DFT results

We ran PBEsol on Cd on the Al site in Sc9ZrAl2 (space group No. 123) (site fraction 1/4) and found that its substitution energy is 0.4 eV.
When the (010) surface of CaPb2Te3 (space group No. 71) (6.4 Å thick film) is calculated with HSE06, the mean nearest-neighbour distance is 3.027 Å, the separation of the film's two opposite outermost atomic planes is 3.704 Å and the minimum interatomic distance is 3.006 Å.
When Mn5FeGeGa (space group Amm2) is calculated with PBEsol, the magnetic moment is 1.1 μB per atom.
When the (001) surface of NbVMo3 (space group No. 63) (6.6 Å thick film) is calculated with r²SCAN, the theoretical band gap E_g is 0.0 eV.
We ran HISS on a neutral Al vacancy (site 1 of 5) in Ag3Al5 (space group P4mm) (32-atom cell) and found that its electronic density of states near the Fermi level (within about 0.4 eV) is 0.236 states/eV per atom.
When the (001) surface of SrZnF4 (space group I41/a) (11.6 Å film) is calculated with HSE06, the mean nearest-neighbour distance is 2.014 Å, the separation of the film's two opposite outermost atomic planes is 10.69 Å and the minimum interatomic distance is 1.901 Å.
When a neutral Au-on-Zn antisite in Zr3PtNiAuZn3 (space group No. 143) (27-atom host supercell, chemical potentials taken from the elemental phases) is calculated with r2SCAN+SOC (remark: doubtful: it includes the strain energy of another functional's geometry), the defect formation energy is -0.1 eV.
We ran optPBE-vdW on a neutral Si-on-Zn antisite (4-fold site) in Ba3Zn4Si4 (space group Immm) (33-atom cell, from the pure elements) (remark: doubtful: it includes the strain energy of another functional's geometry) and found that its defect formation energy is 0.6 eV.